formula, system, theory, remark, result
MgO, "pair made of a H interstitial and an O vacancy defect (H(i)–Vac(O)), charge +1, Oh symmetry, local vibrational mode: the only one, 3-fold degenerate", PBEsol at r2SCAN's lattice, the H fills the vacancy, harmonic wavenumber 980 cm-1
formation of [Mn(OH)3(H2O)]⁻ from aqueous [Mn(OH)2(H2O)3] with release of H2O and H⁺, -, ωB97M-V/C-PCM//B3LYP-D4 with no outer waters and a literature proton hydration energy, the same calculation in ωB97M-V/SMD missed its lab check, pKa at 25 °C 13.3